Computed values

At the ωB97M-V//r2SCAN+rVV10 level, AsH3 adsorbed on hydroxylated wurtzite ZnO(0001), with 5.6 bridging OH per nm² (coverage 0.92 per nm², intact) (remark: not checked against measurements; the slab has an unscreened polarization field) shows an E_ad (negative values indicate attraction to the surface) of -0.42 eV.